DFT results

PBEsol predicts that a neutral Sr vacancy in SrAl2As2 (R-3m) (35-atom cell) has a theoretical HOMO-LUMO gap of 0.000 eV.
AM05 predicts that the point defect V_Zr (q = 0) in PZT 50/50 (Pb2ZrTiO6) (Cm) (supercell size: 40 atoms) has a theoretical HOMO-LUMO gap of 0.956 eV.